{"formula": "gaseous ScCl2(NHtBu)", "case": "name: (tert-butylamido)dichloroscandium", "xc": "G0W0@ωB97X-D3(BJ)//ωB97X-D3(BJ)", "remark": "not checked against measurements", "binding energy of occupied level 1 counted down from the HOMO, degenerate levels counted once [eV]": 9.4, "binding energy of occupied level 2 counted down from the HOMO, degenerate levels counted once [eV]": 11.3, "binding energy of occupied level 3 counted down from the HOMO, degenerate levels counted once [eV]": 11.5, "binding energy of occupied level 4 counted down from the HOMO, degenerate levels counted once [eV]": 11.6, "binding energy of occupied level 5 counted down from the HOMO, degenerate levels counted once [eV]": 11.7, "binding energy of occupied level 6 counted down from the HOMO, degenerate levels counted once [eV]": 12.1}
{"formula": "gaseous W(NtBu)(NMe2)", "case": "name: (tert-butylimido)(dimethylamido)tungsten", "xc": "G0W0@ωB97X-D3(BJ)//ωB97X-D3(BJ)", "remark": "not checked against measurements; a ground state's spin is unsure", "binding energy of occupied level 1 counted down from the HOMO, degenerate levels counted once [eV]": 7.0, "binding energy of occupied level 2 counted down from the HOMO, degenerate levels counted once [eV]": 7.4, "binding energy of occupied level 3 counted down from the HOMO, degenerate levels counted once [eV]": 7.9, "binding energy of occupied level 4 counted down from the HOMO, degenerate levels counted once [eV]": 8.4, "binding energy of occupied level 5 counted down from the HOMO, degenerate levels counted once [eV]": 8.7, "binding energy of occupied level 6 counted down from the HOMO, degenerate levels counted once [eV]": 8.9}
{"formula": "gaseous GeCl2(NEtMe)", "case": "name: dichloro(ethylmethylamido)germanium", "xc": "G0W0@ωB97X-D3(BJ)//ωB97X-D3(BJ)", "remark": "not checked against measurements", "binding energy of occupied level 1 counted down from the HOMO, degenerate levels counted once [eV]": 8.4, "binding energy of occupied level 2 counted down from the HOMO, degenerate levels counted once [eV]": 9.2, "binding energy of occupied level 3 counted down from the HOMO, degenerate levels counted once [eV]": 10.1, "binding energy of occupied level 4 counted down from the HOMO, degenerate levels counted once [eV]": 11.4, "binding energy of occupied level 5 counted down from the HOMO, degenerate levels counted once [eV]": 11.7, "binding energy of occupied level 6 counted down from the HOMO, degenerate levels counted once [eV]": 11.8}
{"formula": "gaseous AlCl(NH2)", "case": "name: amidochloroaluminium", "xc": "G0W0@ωB97X-D3(BJ)//ωB97X-D3(BJ)", "remark": "not checked against measurements", "binding energy of occupied level 1 counted down from the HOMO, degenerate levels counted once [eV]": 8.6, "binding energy of occupied level 2 counted down from the HOMO, degenerate levels counted once [eV]": 10.4, "binding energy of occupied level 3 counted down from the HOMO, degenerate levels counted once [eV]": 12.0, "binding energy of occupied level 4 counted down from the HOMO, degenerate levels counted once [eV]": 13.2, "binding energy of occupied level 5 counted down from the HOMO, degenerate levels counted once [eV]": 13.5, "binding energy of occupied level 6 counted down from the HOMO, degenerate levels counted once [eV]": 15.1}
{"formula": "gaseous GeMe3(SiCl3)", "case": "name: trimethyl(trichlorosilyl)germane", "xc": "G0W0@ωB97X-D3(BJ)//ωB97X-D3(BJ)", "binding energy of occupied level 1 counted down from the HOMO, degenerate levels counted once [eV]": 9.9, "binding energy of occupied level 2 counted down from the HOMO, degenerate levels counted once [eV]": 11.0, "binding energy of occupied level 3 counted down from the HOMO, degenerate levels counted once [eV]": 11.6, "binding energy of occupied level 4 counted down from the HOMO, degenerate levels counted once [eV]": 12.0, "binding energy of occupied level 5 counted down from the HOMO, degenerate levels counted once [eV]": 12.6, "binding energy of occupied level 6 counted down from the HOMO, degenerate levels counted once [eV]": 13.3}
{"formula": "gaseous MoCpMe", "case": "name: (cyclopentadienyl)(methyl)molybdenum", "xc": "G0W0@ωB97X-D3(BJ)//ωB97X-D3(BJ)", "remark": "not checked against measurements", "binding energy of occupied level 1 counted down from the HOMO, degenerate levels counted once [eV]": 6.2, "binding energy of occupied level 2 counted down from the HOMO, degenerate levels counted once [eV]": 6.8, "binding energy of occupied level 3 counted down from the HOMO, degenerate levels counted once [eV]": 7.0, "binding energy of occupied level 4 counted down from the HOMO, degenerate levels counted once [eV]": 7.2, "binding energy of occupied level 5 counted down from the HOMO, degenerate levels counted once [eV]": 9.0, "binding energy of occupied level 6 counted down from the HOMO, degenerate levels counted once [eV]": 9.4}
{"formula": "gaseous Ga(NEt2)", "case": "name: (diethylamido)gallium", "xc": "G0W0@ωB97X-D3(BJ)//ωB97X-D3(BJ)", "binding energy of occupied level 1 counted down from the HOMO, degenerate levels counted once [eV]": 8.0}
{"formula": "gaseous Mo(CO)4(SMe2)", "case": "name: tetracarbonyl(dimethyl sulfide)molybdenum", "xc": "G0W0@ωB97X-D3(BJ)//ωB97X-D3(BJ)", "remark": "not checked against measurements", "binding energy of occupied level 1 counted down from the HOMO, degenerate levels counted once [eV]": 7.4, "binding energy of occupied level 2 counted down from the HOMO, degenerate levels counted once [eV]": 7.6, "binding energy of occupied level 3 counted down from the HOMO, degenerate levels counted once [eV]": 10.3, "binding energy of occupied level 4 counted down from the HOMO, degenerate levels counted once [eV]": 12.7, "binding energy of occupied level 5 counted down from the HOMO, degenerate levels counted once [eV]": 13.2, "binding energy of occupied level 6 counted down from the HOMO, degenerate levels counted once [eV]": 13.8}